Calculations on ScPtGe (Pnma) with r²SCAN, with independent particles yield a k (film, λ = 365 nm) of 2.20 and a film n at 365 nm of 2.89.
Calculations on RbTlO2 (R-3m) with r²SCAN with the gap of HSE06, with independent particles yield a k (film, λ = 365 nm) of 0.35 and a film n at 365 nm of 2.49.
With r²SCAN, with independent particles, we obtain for TiTa3N4 (Pm-3m) a k (film, λ = 365 nm) of 2.04 and a film n at 365 nm of 0.53.
Calculations on Cr2F5 (C2/c) with r²SCAN with the gap of HSE06, with independent particles yield a k (film, λ = 365 nm) of 0.21 and a film n at 365 nm of 1.78.
Calculations on Na3MoO4 (Pmn21) with r²SCAN+U with the gap of HSE06, with independent particles yield a k (film, λ = 365 nm) of 0.09 and a film n at 365 nm of 1.87.
Calculations on Ca3Co4Ge4 (I-43m) with r²SCAN, with independent particles yield a k (film, λ = 365 nm) of 2.11 and a film n at 365 nm of 2.35.
Calculations on Ti2InN (P63/mmc) with r²SCAN+rVV10, with independent particles yield a k (film, λ = 365 nm) of 2.12 and a film n at 365 nm of 2.49.
With r²SCAN, with independent particles, we obtain for TiFePd6 (P4/mmm) a k (film, λ = 365 nm) of 3.82 and a film n at 365 nm of 1.97.